Simulation summary

Compound & Symmetry & System & Method & Remark & Result & measured \\
\hline
cubic AlSb & - & (110) facet, 6.6 Å thick layer & PET-OMAD-S (machine-learned potential) & - & surface energy 0.62 J/m2 & - \\
orthorhombic ordered Hf$_{0.5}$Zr$_{0.5}$O$_{2}$ & No. 59 & (010) facet, 5.3 Å thick layer & PBE0@PBE & - & calculated band gap 4.98 eV & - \\
YNbO4 & P21 & Sr substituting for Y, 1 in 4 & GGA-PBEsol & - & net spin moment of the cell 0.998 μB; largest spin moment on one atom 0.237 μB & - \\
trigonal Al2 Cu1 & No. 164 & (11$\bar{2}$0) facet, 5.7 Å thick layer & DFT-LDA & doubtful & density of states within about 0.2 eV of the Fermi level 0.351 states/eV per atom & - \\
orthorhombic Ga1 N3 Sc2 & No. 36 & Mg replacing Sc, site fraction 1/12 & r2SCAN+SOC & doubtful: it includes the strain energy of another functional's geometry & substitution energy 3.43 eV & - \\
monoclinic ordered AlP$_{0.375}$As$_{0.625}$ & No. 6 & neutral Al antisite on the As site (site 3 of 5), supercell size: 32 atoms & HSE06 hybrid DFT & doubtful & net spin moment of the cell 0.500 μB; largest spin moment on one atom 0.052 μB & - \\
rhombohedral Al2 In1 S6 Sc1 & No. 146 & Hg replacing Al (site 1 of 2), site fraction 1/8 & PET-OMat-S (machine-learned potential) & - & substitution energy 3.09 eV & - \\
tetragonal Te & No. 123 & - & GGA-PBEsol & - & lattice constant a 3.151 Å; lattice constant c 3.149 Å; density 6.779 g/cm³; mean distance to the nearest neighbour 3.149 Å; mean distance from Te to its 6 nearest neighbours 3.150 Å & Te (hexagonal (trigonal symmetry), P3121): density 6.24 g/cm³ (298 K) \\
trigonal C3 Ge2 Si3 Sn2 & No. 156 & P replacing Sn (3-fold site), site fraction 1/6 & r2SCAN meta-GGA & - & density of states within about 0.4 eV of the Fermi level 0.152 states/eV per atom & - \\
zinc-blende BP & - & (110) facet, 8.0 Å thick layer & r2SCAN+D4 & - & electron affinity 5.09 eV & - \\
cubic ordered HgTe$_{0.75}$S$_{0.25}$ & No. 215 & - & GGA-PBEsol & - & bulk modulus 45 GPa & - \\
Zn3SSeTe & P3m1 & (11-20) surface, 4.1 Å film & GGA-PBEsol & - & calculated smallest direct gap 2.511 eV & - \\
trigonal C1 Mo1 N1 Ta1 & No. 156 & (11$\bar{2}$0) facet, 8.8 Å thick layer & r2SCAN meta-GGA & - & work function 3.86 eV & - \\
C1 Hg1 Se1 Si1 & - & neutral Se antisite on the Si site in a sheet, supercell of 36 atoms at an in-plane biaxial strain of +1.5%, chemical potentials of the pure elements & GGA-PBE & - & defect formation energy -1.09 eV & - \\
Sb2Ge3O9 & P63/m & - & r2SCAN+D3(BJ) & - & energy of formation -1.71 eV/atom & - \\
orthorhombic In1 Ni1 Pd1 Sb1 & No. 31 & (100) facet, 3.6 Å thick layer & r2SCAN meta-GGA & - & mean distance to the nearest neighbour 2.480 Å; distance between the film's outermost nuclei 2.982 Å; shortest distance between two atoms 2.452 Å & - \\
Sc3AlGa2N6 & C2/m & - & RPBE & - & calculated band gap 0.48 eV & - \\
rhombohedral ordered Sn$_{0.25}$Ge$_{0.75}$ & No. 160 & neutral vacancy on the Sn sublattice, 28-atom host supercell, Sn-rich regime & WC & doubtful: it includes the strain energy of another functional's geometry & defect formation energy 1.75 eV & - \\
orthorhombic Ga2 N1 P1 & No. 31 & (100) facet, 7.0 Å thick layer & GGA-PBE & - & ionization energy 5.45 eV & - \\
hexagonal Hf1 N4 Nb1 Zr2 & No. 187 & (11$\bar{2}$0) facet, 7.7 Å thick layer & GGA-PBE & - & work function 3.26 eV & - \\
rhombohedral Co1 Ni1 O2 & No. 166 & (11$\bar{2}$0) facet, 8.3 Å thick layer & r2SCAN meta-GGA & - & density of states within about 0.2 eV of the Fermi level 0.410 states/eV per atom & - \\
ThPt2Si2 & P4/nmm & - & r2SCAN+SOC & - & density of states within about 0.2 eV of the Fermi level 0.327 states/eV per atom & - \\
tetragonal Na2 Nb1 O6 Ta1 & No. 123 & - & r2SCAN meta-GGA & - & volume 12.5 Å³/atom & - \\
TiSi6C7 & R3m & B substituting for C (site 3 of 7), 14.3% B & SCAN & - & calculated gap between filled and empty levels 0.000 eV & - \\